compound	space group	system	functional	result
ZrTa3Si4 (zirconium tantalum silicide)	Pmm2	-	SCAN	density of states within about 0.2 eV of the Fermi energy 0.420 states/eV per atom
Pt2CoNi intermetallic	I-4m2	on the lattice of Fe2CoNi	revPBE	density of states within about 0.2 eV of the Fermi energy 1.321 states/eV per atom; average Fermi velocity 2.856 10⁵ m/s; spin polarisation near the Fermi level -5.16 %; maximum local spin moment 1.329 μ_B